Calculated properties

When the (60-61) twin interface in WC-type TaN is calculated with PBEsol + Landauer transport (remark: the same calculation in r2SCAN missed its lab check on pure metals' clean boundaries; a lower structure may exist; sensitive to the cell, as the crystal has few channels), the area-normalized resistance is 214 fΩ m², the mean electron reflectivity is 90.6 % and the Landauer conductance divided by cross-sectional area is 0.004227 ×10¹⁵ S/m².
We ran r2SCAN + Landauer transport on the N-terminated rock-salt TaN(111) / Al-terminated θ-CuAl2(110) junction (listed from the bottom up, matched at 7:3 surface cells, strained by up to 1.6%, each crystal's close-packed rows turned from the last one's by 17°) (remark: this method missed its lab check on sharp joins of pure metals; an idealized interface; a layer is distorted or partly rebuilt) and found that its area-normalized resistance is 6.30 fΩ m² and its Landauer conductance divided by cross-sectional area is 0.1396 ×10¹⁵ S/m².
We ran r2SCAN + Landauer transport on fcc-Al(111)/rs-TaN(111)/fcc-Al(111) with an N-terminated, 7-atomic-layer TaN film (listed from the bottom up, matched at 16:13:16 surface cells, strained by up to 0.5%, each crystal's close-packed rows turned from the last one's by 14° then 14°, the two leads aligned) (remark: this method missed its lab check on sharp joins of pure metals; an idealized interface; a form of nearly equal energy has another resistance; a layer is distorted or partly rebuilt) and found that its area-normalized resistance is 11.0 fΩ m² and its Landauer conductance divided by cross-sectional area is 0.08561 ×10¹⁵ S/m².
When the O-decorated interface (7 O/nm²) between two C40 VSi2(0001) crystals (listed from the bottom up, close-packed rows parallel) is calculated with LDA + Landauer transport (remark: the same calculation in r2SCAN missed its lab check on sharp joins of pure metals; an idealized interface; its magnetic state is unsure; a lower structure may exist), the area-normalized resistance is 3.01 fΩ m², the mean electron reflectivity is 57.0 % and the Landauer conductance divided by cross-sectional area is 0.1892 ×10¹⁵ S/m².
When fcc-Rh(001)/F/fcc-Rh(001) with an interfacial F areal density of 6.9 nm⁻² (listed from the bottom up, close-packed rows parallel) is calculated with LAK + Landauer transport (remark: the same calculation in r2SCAN missed its lab check on sharp joins of pure metals; an idealized interface), the area-normalized resistance is 0.370 fΩ m², the mean electron reflectivity is 47.1 % and the Landauer conductance divided by cross-sectional area is 1.273 ×10¹⁵ S/m².